When orthorhombic platinum cobalt nickel boride (PtCoNi2B2) [Fmm2] is calculated with WC, the net moment is 0.16 μB per atom. When tetragonal Fe-Co-Ni compound Fe2CoNi [P4mm] (+4.5% uniaxial strain along [110]) is calculated with DFT (PBEsol), the theoretical band gap is 0.00 eV. We ran DFT (PBEsol) on tetragonal KAg2SbTe4 [I-42m] and found that its lattice constant a is 7.315 Å, its lattice constant c is 10.50 Å, its density is 5.243 g/cm³ and its mean distance to the nearest neighbour is 2.843 Å. We ran SCAN on PbHgSTe [Pmm2] (remark: doubtful: it includes the strain energy of another functional's geometry) and found that its energy of formation is -0.22 eV per atom. When rhombohedral CoZnSi2As2 [R3m] is calculated with DFT (PBEsol), the density of states within about 0.2 eV of the Fermi level is 0.464 states/eV per atom. When monoclinic copper indium aluminum oxide (Cu3In2AlO6) [C2/m] is calculated with AM05, the energy of formation is -1.33 eV per atom. We ran HSE03 on trigonal Y2S2Se [P-3m1] and found that its theoretical smallest direct gap is 2.471 eV. We ran PBE+D3(BJ) on trigonal In3GaSe2S2 [P3m1] (-1% biaxial strain in the (0001) plane) and found that its lattice constant a is 3.846 Å, its lattice constant c is 16.41 Å, its density is 5.027 g/cm³, its mean distance to the nearest neighbour is 2.543 Å, its shortest distance from S to its first shell of neighbours is 2.525 Å and its longest distance from S to its first shell of neighbours is 2.528 Å.